{"formula": "ReV₂S₆", "sg": "Cm", "case": "uniaxially strained by +0.75% along [010]", "xc": "r2SCAN+D3(BJ)", "longest V–X distance (X = first-shell neighbor) [angstrom]": 2.342, "average transverse strain [%]": -0.166}